Computed values

Li2AgBiBr6 in R3, on the lattice of Li2AgBiCl6 / DFT (PBEsol) / static k value 11
BeCdSnSiP4 in I-4 / DFT (PBEsol) / static k value 14
orthorhombic indium sulfide (InS) in Pnnm, #58, -4.5% biaxial (010) strain at constant perpendicular cell length / DFT (r2SCAN) / static k value 15
Ba2SrCaO4 in P2/m, +5.4% shear strain between [100] and [010] / r²SCAN+D3(BJ) / static k value 50
InAlP2 in R3m, +2% biaxial strain in the (11-20) plane / DFT (PBEsol) (remark: doubtful) / static k value 12
trigonal strontium calcium oxide (SrCa₂O₃) in P3̄m1, #164 / DFT (PBEsol) / static k value 17
InAl3Sb4 in I-42m, +2% biaxial strain in the (100) plane, other dimensions held / DFT (PBEsol) (remark: doubtful) / static k value 16
tetragonal LaN₂SeTa in P4mm, #99 / DFT (PBEsol) (remark: doubtful) / static k value 54